Calculated properties

AlKSe₂ (R3̄m) / r²SCAN / heat of formation: -1.19 eV atom⁻¹
InTi₂NbB (P4/mmm) / PET-OMat-S (machine-learned potential) / heat of formation: -0.31 eV atom⁻¹
SbScO₃ (R3m) / HSE / heat of formation: -2.45 eV atom⁻¹
WHg₂MgN₄ (I4̄2m) / BLYP (remark: doubtful: it includes the strain energy of another functional's geometry) / heat of formation: -0.23 eV atom⁻¹
Ni₂MoSi₂ (P4/mbm) / LAK (remark: doubtful: it includes the strain energy of another functional's geometry) / heat of formation: -0.33 eV atom⁻¹
CdLaMg₄ (P4/mmm) / PET-OMAD-S (machine-learned potential) / heat of formation: -0.11 eV atom⁻¹
LuSc3Zn2In2 (I4mm) / PET-OMAD-S (machine-learned potential) / heat of formation: -0.44 eV atom⁻¹
As3Se2 (R-3m) / HSE (remark: doubtful: it relaxed to a cell whose proportions differ from the given one's by over 8%) / heat of formation: 0.03 eV atom⁻¹
ZnLuAsO (R3̄m) / r²SCAN+D3(BJ) / heat of formation: -1.98 eV atom⁻¹
NbZrAs (I4/mmm) / r²SCAN+SOC / heat of formation: -0.96 eV atom⁻¹
aluminium arsenate (P2₁) / SCAN (remark: doubtful: it includes the strain energy of another functional's geometry) / heat of formation: -2.20 eV atom⁻¹; vs experiment: AlAsO4 (P3121): formation enthalpy -1431.1 kJ/mol (298.15 K)
ordered Zr₀.₅Ti₁.₅FeAl₃ (R3m) / PET-OMat-S (machine-learned potential) / heat of formation: -0.39 eV atom⁻¹